{"formula": "KYCu2O4", "sg": "P4/mmm", "xc": "r2SCAN+U", "largest spin moment within a sphere [μB]": 0.55}